HSE run on CaZnGa2Al (#119), biaxial ε∥ = +1.5%, (001) plane finished: calculated bandgap = 0.0 eV
GAM run on 3R-NbS2 finished: calculated bandgap = 0.0 eV; vs measured: NbS2 (phase not stated): band gap 0 eV (a metal, no gap)
HLE17 run on MgZnTe2 (#160) finished: calculated bandgap = 2.0 eV
HSEsol+SOC run on Cs3KCu3Ag (#25) (remark: doubtful: it relaxed to a cell whose proportions differ from the given one's by over 8%) finished: calculated bandgap = 0.0 eV
r²SCAN run on Mg5S3Se2 (#8), +2.4% (001) biaxial strain, out-of-plane dimension fixed finished: calculated bandgap = 3.4 eV
GW (G₀W₀@PBE) run on YGa4BN6 (#156) finished: calculated bandgap = 2.5 eV
HISS run on Sr4ZrPb3O12 (#2), biaxial ε∥ = +0.8%, (010) plane finished: calculated bandgap = 2.7 eV
r2SCAN-L run on AuAl (#198), same cell size and shape as PtAl finished: calculated bandgap = 0.0 eV; vs measured: unstrained AuAl (monoclinic B31, P21/m): band gap 0 eV (metallic, no gap)
B3PW91 run on K2HfTeO6 (#225), uniaxial strain ε = -2.4% along [001] finished: calculated bandgap = 4.6 eV
GGA-PBEsol run on Sb2Te5 (#43) finished: calculated bandgap = 0.3 eV
GW (G₀W₀@HSE06) run on K2CaSnS4 (#10) finished: calculated bandgap = 2.2 eV
HSE run on Nb6CN5 (#38) finished: calculated bandgap = 0.0 eV